{"compound": "γ-TaNO", "method": "GGA-PBE", "shortest interatomic distance d_min [Å]": 1.923}
{"compound": "Cs2AuCuO2", "space_group": "C2/m", "method": "GGA-PBEsol", "shortest interatomic distance d_min [Å]": 1.810}